DFT results

Formula & Symmetry & Case & Functional & Remark & Result \\
\hline
hexagonal BaLiP & P6$_{3}$/mmc, #194 & (11$\bar{2}$0) surface plane, d$_{slab}$ = 6.7 Å & WC & doubtful: it includes the strain energy of another functional's geometry & γ$_{surf}$ 0.9 J m-2 \\
tetragonal Ca$_{2}$Pt$_{3}$Si$_{4}$Zn & P$\bar{4}$m2, #115 & neutral Zn-on-Si antisite defect (site 3 of 3), 40-atom supercell, elemental reference states & PET-OMAD-S (machine-learned potential) & - & formation enthalpy 0.8 eV \\
tetragonal AgAlCd$_{2}$Se$_{4}$ & I$\bar{4}$2m, #121 & (100) surface plane, d$_{slab}$ = 12.0 Å & LDA & - & theoretical smallest direct gap 0.887 eV \\
tetragonal Co$_{8}$V & I4/mmm, #139 & neutral Co-site vacancy (next to 11 Co and 1 V), supercell size: 27 atoms & PBEsol & doubtful & electronic DOS in a window of about ±0.4 eV centered on the Fermi energy 1.235 states/eV per atom; spin polarization near the Fermi level -49.82 %; total spin magnetic moment of the cell 27.9 μ_B; largest atomic spin magnetic moment 1.496 μ_B \\
tetragonal Co$_{5}$Ga$_{4}$Mn & P4/mmm, #123 & (110) surface plane, d$_{slab}$ = 8.0 Å & HSE06 & doubtful & E$_{vac}$ − E$_{F}$ 4.4 eV \\
tetragonal Mn$_{2}$Pd$_{9}$Y & P4/mmm, #123 & Zn incorporated on the Pd sublattice (site 2 of 4), 1 out of 18 & PBEsol & not the ground state & a-axis lattice constant 3.918 Å; lattice constant c 11.77 Å; average distance from the dopant site to its 12 nearest neighbors 2.731 Å; relative change in mean atomic volume -0.381 % \\
trigonal Mg$_{4}$NiO$_{8}$Zn$_{3}$ & P3m1, #156 & - & PBEsol & - & formation enthalpy -1.9 eV/atom \\
tetragonal CoPdPt$_{2}$ & P4/mmm, #123 & (110) surface plane, d$_{slab}$ = 3.8 Å & HSE06 & doubtful: the run may have ended in a false, metastable or unconverged electronic or spin state & magnetic moment per atom 0.8 μB/atom \\